Computed values

AgBi3 (No. 166); r2SCAN+rVV10; density ρ: 10.45 g/cm^3; energy relative to competing phases: 128 meV/atom; cohesive energy per atom: 2.57 eV/atom; DOS at the Fermi level: 0.47 per eV per atom
LaGaBiSb(130) surface (No. 20); r2SCAN+rVV10; work function Φ: 4.1 eV